Simulation summary

formula	symmetry	system	method	remark	La self-force constant along the softest principal axis [eV/Å²]	middle eigenvalue of the on-site force-constant matrix of La [eV/Å²]	largest eigenvalue of the on-site force-constant matrix of La [eV/Å²]
wurtzite AlN	-	lanthanum dopant on an aluminum site, charge state q = 0	HSE06	from a small supercell, whose images affect the defect strongly	20.3	20.5	20.5
ZnInGaO4	R3m, no. 160	lanthanum dopant on an indium site, ordered structure, neutral charge state	HSE06	its small supercell probably lowers the symmetry	8.0	18.0	18.0